When the surface dissociation step CH3NCH2* + * → CH3NCH* + H* on Hf/N-terminated HfN(100) is calculated with harmonic transition-state theory on r2SCAN+rVV10//rev-vdW-DF2 (remark: the same calculation in rev-vdW-DF2 missed its lab check on barriers; the program warned about an electronic state), the log10 of the rate constant of the forward reaction in s⁻¹ at 200 °C is 6.0, the log10 of the rate constant of the forward reaction in s⁻¹ at 300 °C is 7.3, the log10 of the rate constant of the forward reaction in s⁻¹ at 400 °C is 8.1, the log10 of the backward rate constant in site⁻¹ s⁻¹ at 300 °C and unit coverages is 7.5 and the log10 of the reactive sticking coefficient at 300 °C is 0.0.
We ran optB88-vdW on rev-vdW-DF2 geometries on an ordered monolayer of the thiol C18H38S (R-SH → RS* + H*, R = octadecyl, H* on a surface anion) on (-111) face of bare monoclinic HfO2 (remark: not checked against measurements; a small difference, which magnifies errors; at one density or more, protons moved, so the layer isn't quite the equation's product) and found that its ΔE per added molecule (2.29 → 4.58 molecules/nm², ΔE < 0 favorable) is -2.9 eV.
We ran PBEsol ΔSCF on r2SCAN+rVV10 geometries on an O atom (bonded to 3 Cu of the surface) of reacted N2O (split into N2 (on Cu) and O (on Cu)) on bare Cu(111) (coverage 1.14 per nm²) (remark: other products may be lower) and found that its O 1s binding energy (referenced to the Fermi level, calibrated to one measured line) is 529.06 eV.
When an O atom (bonded to 2 In and 1 Ga; 3.64 Å from the defect) at an O vacancy holding one H (charge +1; as H on metal; the missing O was bonded to 4 In; nearest metals In at 2.0 Å, In at 2.3 Å, In at 2.6 Å, In at 2.7 Å and Ga at 3.4 Å) in amorphous In-Ga-Zn oxide (In:Ga:Zn = 10:1:1) is calculated with r2SCAN meta-GGA (remark: such values missed their lab check; a learned potential made the glass), the oxygen-17 quadrupolar coupling C_Q is 4.44 MHz and the asymmetry parameter of the nuclear quadrupole interaction is 0.48.
We ran r2SCAN meta-GGA on Cu on the Al site in alpha-Al2O3 (neutral charge state, spin magnetic moment 2 μB) and found that its on-site force constant of Cu along the softest direction is 20.1 eV/Å², its on-site force constant of Cu along the intermediate principal axis is 23.3 eV/Å² and its Cu self-force constant along the stiffest principal axis is 23.3 eV/Å².
When the Σ21 (111) twist grain boundary in diamond-cubic C is calculated with HSE06 hybrid DFT (remark: not checked against measurements; the cut leaves faces that lie above the crystal's plain ones), the work of separation into two free surfaces is 7.95 J/m^2.
We ran PBE0-D3(BJ)//ωB97X-D3(BJ) on the gas-phase dissociative ionization e⁻ + HfCl4(thf) → HfCl4 + THF⁺ + 2 e⁻ (thf: tetrahydrofuran) (remark: not checked against measurements) and found that its reaction threshold energy from thermochemistry at 0 K is 9.96 eV.
We ran r2SCAN + dilute-defect thermodynamics on NbSi2 [P6222] (0.2 at.% excess Nb) (remark: this method missed its lab check on diffusion in compounds; a lower path may exist) and found that its total effective activation energy (vacancy formation plus migration) for diffusion perpendicular to the c axis by Nb vacancies at 300 °C is 9.35 eV, its Arrhenius activation energy of D⊥c for the Nb antisite-vacancy pair at 300 °C, including defect formation and migration is 2.33 eV, its Arrhenius activation energy of D⊥c for the Si antisite-vacancy pair at 300 °C, including defect formation and migration is 15.36 eV, its in-plane (⟂ c) effective diffusion activation energy at 300 °C, divacancy mechanism, including formation and migration terms is 8.23 eV and its basal-plane apparent activation energy for diffusion by the Nb interstitial mechanism at 300 °C, formation plus migration is 4.90 eV.